Calculated properties

amorphous SiO2 with 4.1 OH per nm², band of the skeletal bend at CH bonded to two C and Hf (mixed with the bend of CH bonded to two C and Hf; skeletal bend at Hf bonded to five C, N and two O; 2 modes per cell) at the reacting site after the step O-H* + O-Hf(C5H5)(NMe2)2* → (O)2Hf(C5H5)(NMe2)* + HNMe2 (earlier: HfCp(NMe2)3 binds at O-H and loses NMe2 as HNMe2), 1.5 nm² cell by GGA-PBEsol (remark: such values missed their lab check in r2SCAN+rVV10; one small patch, and a learned potential made the glass; the product may have lower forms) => intensity-weighted mean harmonic frequency 829 cm⁻¹
c-elemental silicon, complex formed by arsenic at a substitutional site and chlorine in an interstitial position, charge 0, Cs symmetry, local vibrational mode: the only one, mainly a stretch of Si-Cl by r2SCAN meta-GGA => harmonic vibrational frequency 547 cm⁻¹, harmonic vibrational frequency (64-site supercell, single k-point) 551 cm⁻¹, harmonic wavenumber (³⁷Cl in place of ³⁵Cl at the defect's Cl) 542 cm-1, ω_harm (²⁸Si → ³⁰Si at one Si 2.06 Å from defect Cl) 540 cm⁻¹